With B2GP-PLYP-D3(BJ)//ωB97X-D3(BJ), we obtain for the gas-phase dissociative electron attachment e⁻ + Au(NH3) → Au⁻ + NH3 (remark: not checked against measurements) a 0 K thermochemical limit for the reaction of -1.62 eV.

Calculations on Cl⁻ formation from gaseous ZnCl₂(AsH₃) by electron-induced ion-pair dissociation, leaving ZnCl(AsH₃)⁺ with PBE0-D3(BJ)//ωB97X-D3(BJ) (remark: not checked against measurements) yield a 0 K thermochemical limit for the reaction of 7.21 eV.

Calculations on O⁻ formation from gaseous HCHO by electron-induced ion-pair dissociation, leaving CH₂⁺ with B2GP-PLYP-D3(BJ)//ωB97X-D3(BJ) (remark: not checked against measurements) yield a 0 K thermochemical limit for the reaction of 16.43 eV.

Calculations on the gas-phase dissociative ionization e⁻ + CH2C≡CH → CH2C + CH⁺ + 2 e⁻ (parent molecule: propargyl radical) with ωB97M-V//ωB97X-D3(BJ) (remark: not checked against measurements) yield a 0 K thermochemical limit for the reaction of 17.29 eV.